Calculated properties

formula & case & theory & remark & ground-state Bader charge of S [e] & Bader charge of S with the core hole (hole charge included) [e] & core-hole-induced increase in the adsorbate's Bader electron count (overestimates CT) \\
\hline
clean (010) surface of β-Ga$_2$O$_3$ & S atom (bonded to H and C, and to Ga of the surface; donating an H bond to O) of intact adsorbed EtSH, adsorbate coverage of 0.73 per nm² & r²SCAN on r²SCAN+rVV10 geometries & the surface is metastable, as it has a lower form; at best metastable, as a reacted form is lower & -0.16 & -0.15 & 0.33 \\